DFT results

With RPBE, we obtain for Fe$_\text{Co}$ in CoSi (cobalt monosilicide) [P2$_{1}$3, #198] (remark: it's magnetic in only some functionals) a μ_Fe of the defect atom (local, > 0 if aligned with the cell moment) of 0.00 Bohr magnetons.